LAK on r2SCAN geometries predicts that a Zn atom (bonded to 4 O; to 5 O without the defect; 2.50 Å from the defect) at an O vacancy (charge 0; the missing O was bonded to 1 In, 1 Ga and 2 Zn; nearest metals Ga at 1.8 Å, In at 2.3 Å, Zn at 2.5 Å, Zn at 2.5 Å and Zn at 3.2 Å) in InGaZnO4 in the amorphous state (remark: such values missed their lab check; a learned potential made the glass) has a quadrupole coupling C_Q of ⁶⁷Zn of 26.9 MHz.